First-principles data

- Ge4TeS3Se4 (P1): rev-vdW-DF2 average distance from Te to its 2 nearest neighbors 2.575 Å
- Sb2SnTe3Se2 (P1, No. 1): HSE06+D3 average distance from Te to its 2 nearest neighbors 2.790 Å
- BaMg2TeS2 (Immm): HSE average distance from Te to its 2 nearest neighbors 2.826 Å
- Cs4Au2Cu2TeSe2S (P1): HSE (remark: doubtful: two programs disagree under PBEsol) average distance from Te to its 2 nearest neighbors 2.535 Å
- K4Pt2Te3Se (Cm, No. 8): HSE average distance from Te to its 2 nearest neighbors 2.635 Å, average distance from Se to its 2 nearest neighbors 2.511 Å